Calculated properties

PBEsol run on Cd2Zn3O5 (R3m) finished: formation energy = -1.24 eV per atom
RPA@r2SCAN run on Ca2PtSe (P4/mmm) finished: formation energy = -1.44 eV per atom